First-principles data

r2SCAN gives LaIr2SnAs in P4/nmm a real permittivity ε′ at 633 nm of 0.91 and an imaginary dielectric function ε_2(633 nm) of 14.
r2SCAN predicts that CaSrSbF2 in I4mm has a real permittivity ε′ at 633 nm of -0.81 and an imaginary dielectric function ε_2(633 nm) of 0.31.
r2SCAN gives AlHf4C2P in P-6m2 a real permittivity ε′ at 633 nm of 3.1 and an imaginary dielectric function ε_2(633 nm) of 18.
r2SCAN gives ordered Ta0.8Nb0.2W in P4/mmm a real permittivity ε′ at 633 nm of -3.6 and an imaginary dielectric function ε_2(633 nm) of 16.